DFT results

## adlayer of Cp on Si/Ti-terminated C54-TiSi2(131) (axes a < b < c), simulation cell of 1.11 nm² in the surface plane
r2SCAN+rVV10//rev-vdW-DF2 results
remark: not checked against measurements; a forced packing, past saturation
adsorbate formation energy averaged over the layer, 4.5 nm⁻², with chemical potentials set by CH4(g) and H2(g): 6.09 eV
adsorbate formation energy averaged over the layer, 5.4 nm⁻², with chemical potentials set by CH4(g) and H2(g): 6.49 eV

## layer of Co adatoms on the Co/Si-terminated (100) surface of CoSi, simulation cell of 1.17 nm² in the surface plane
rev-vdW-DF2 results
remark: not checked against measurements
E_f per adsorbate at 0.9 nm⁻² (average, referenced to bulk Co): 1.12 eV
E_f per adsorbate at 20.5 nm⁻² (average, referenced to bulk Co): 0.32 eV
E_f per adsorbate at 23.0 nm⁻² (average, referenced to bulk Co): 0.41 eV

## adsorbed (CH3)3CN on the Si-terminated (112) surface of tetragonal MoSi2, simulation cell of 1.24 nm² in the surface plane
RPBE//rev-vdW-DF2 results
remark: not checked against measurements; the surface itself rearranges; a forced packing, past saturation
coverage-dependent average formation energy per adsorbate, θ = 4.8 nm⁻², relative to CH4, NH3 and H2 in the gas phase: 5.46 eV

## Al(CH3)-covered Ni(111), simulation cell of 0.85 nm² in the surface plane
r2SCAN+rVV10//rev-vdW-DF2 results
remark: not checked against measurements; the surface itself rearranges; at best metastable in rev-vdW-DF2
E_f per adsorbate at 13.0 nm⁻² (average, referenced to Al(s), CH4(g) and H2(g)): 0.16 eV